Computed values

We ran HISS on an O vacancy near the interface of amorphous Al2O3 on β-Ga2O3(-201) (5.4 Å into the amorphous Al2O3 from interface 2, at a site bonded to 3 Al) (remark: one site in one model; not converged with the cell's size; a lower structure may be missing; the same calculation in HSE06 missed its lab check) and found that its transition level above valence band of β-Ga2O3 (+2/0) is 5.22 eV.